Simulation summary

## cuprite cuprous oxide
r²SCAN results
bulk modulus: 127 GPa
lab value: bulk modulus 105.7 GPa (Cu2O type, 293 K, adiabatic, Hill average from single-crystal elastic constants, ultrasonic pulse)

## Gd15LuBi16O48 (R3)
r²SCAN results
bulk modulus: 76 GPa